First-principles data

When ScBN$_{2}$ in P3m1 is calculated with LDA+SOC, the directionally averaged hole effective mass (harmonic mean) is 1.088 m₀.
When Ge$_{6}$SSe$_{2}$Te$_{3}$ in C2 is calculated with optB88-vdW (remark: doubtful: the gap is so narrow that the bands may be inverted), the directionally averaged hole effective mass (harmonic mean) is 0.093 m₀.